Simulation summary

With DFT (LDA), we obtain for an isolated sheet of VS2 (2L, θ = 180°, S atop S) (remark: doubtful) a vacuum work function of 6.27 eV. With r²SCAN+D3(BJ), we obtain for an isolated sheet of AuInSe2 (remark: doubtful) a vacuum work function of 4.44 eV. Calculations on a sheet of NbS2 (two layers, turned 180°, S over Nb) with vdW-DF-cx yield a vacuum work function of 6.21 eV. With r²SCAN+SOC, we obtain for an isolated sheet of PbGeSe2Te (bilayer, parallel stacking, Se over Te) (remark: doubtful) a vacuum work function of 5.92 eV. Calculations on an isolated sheet of C with rev-vdW-DF2 yield a vacuum work function of 4.40 eV. Calculations on an isolated sheet of TaS2 (2L, θ = 180°, S atop S) with PBE+rVV10L yield a vacuum work function of 5.96 eV. Calculations on an isolated sheet of TiSe2 with DFT-r2SCAN (remark: doubtful) yield a vacuum work function of 5.40 eV. Calculations on a sheet of GeBi2SeTe3 (two layers, parallel, Se over Bi) with DFT (LDA) (remark: doubtful) yield a vacuum work function of 4.40 eV. With rev-vdW-DF2, we obtain for an isolated sheet of In2GaSe4 (2L, θ = 180°, Se atop Se) (remark: doubtful) a vacuum work function of 4.37 eV. Calculations on an isolated sheet of B2CTe (2L, θ = 180°, B atop B) with DFT (LDA) (remark: doubtful) yield a vacuum work function of 3.45 eV. With DFT-PBEsol, we obtain for an isolated sheet of HfTe2 (bilayer, 180° twist, Te on top of Hf) (remark: doubtful) a vacuum work function of 4.78 eV. Calculations on a sheet of GeSb2STe3 (two layers, parallel, Te over Sb) with DFT (LDA) (remark: doubtful: the k-mesh, or the interpolation on it, may be too coarse) yield a vacuum work function of 4.44 eV. With SCAN, we obtain for a sheet of NbSe2 (two layers, turned 180°, Se over Nb) a vacuum work function of 5.67 eV. Calculations on a sheet of PbTl2GeTe2 (two layers, parallel, Te over Tl) with optB88-vdW yield a vacuum work function of 5.19 eV. Calculations on an isolated sheet of YCl (2L, θ = 180°, Cl atop Cl) with vdW-DF2 yield a vacuum work function of 4.99 eV. Calculations on an isolated sheet of Ce2TeI2 (bilayer, parallel stacking, I over Ce) with PBE+D3(BJ) yield a vacuum work function of 3.79 eV. Calculations on a sheet of ZrSeTe (two layers, turned 180°, Se over Te) with PBE+D3(BJ) (remark: doubtful) yield a vacuum work function of 4.92 eV. Calculations on an isolated sheet of GeBiSbS4 (bilayer, 180° twist, S on top of Ge) with DFT-PBEsol (remark: doubtful) yield a vacuum work function of 5.93 eV. Calculations on a sheet of TiS2 (two layers, turned 180°, S over S) with PBE+D3(BJ) yield a vacuum work function of 5.85 eV. With PBE+D3(BJ), we obtain for an isolated sheet of HfSTe (bilayer, parallel stacking, Te over Hf) (remark: doubtful) a vacuum work function of 4.80 eV. Calculations on an isolated sheet of In2Te3 (2L, θ = 180°, Te atop Te) with PBE+D3(BJ) yield a vacuum work function of 5.30 eV. Calculations on an isolated sheet of SnSiCS (bilayer, parallel stacking, Sn over S) with PBE+D3(BJ) (remark: doubtful) yield a vacuum work function of 3.51 eV. With DFT-PBE, we obtain for an isolated sheet of HfSeTe (parallel-stacked bilayer, Te on top of Te) (remark: doubtful) a vacuum work function of 4.85 eV. Calculations on an isolated sheet of GaCBr (parallel-stacked bilayer, Br on top of Br) with PBE+D3(BJ) yield a vacuum work function of 5.50 eV. With DFT (LDA), we obtain for an isolated sheet of ZrCl (2L, θ = 180°, Cl atop Cl) a vacuum work function of 4.06 eV. With SCAN, we obtain for an isolated sheet of BSb (2L, θ = 180°, Sb atop Sb) (remark: doubtful) a vacuum work function of 4.36 eV. With PBE+D3(BJ), we obtain for an isolated sheet of Pt3Se4Te2 (bilayer, parallel stacking, Se over Pt) (remark: doubtful) a vacuum work function of 5.15 eV. Calculations on a sheet of TiSSe (two layers, turned 180°, Se over S) with DFT (LDA) (remark: doubtful) yield a vacuum work function of 5.72 eV. With DFT-PBE, we obtain for an isolated sheet of NbSSe (bilayer, 180° twist, Se on top of S) (remark: doubtful) a vacuum work function of 5.77 eV.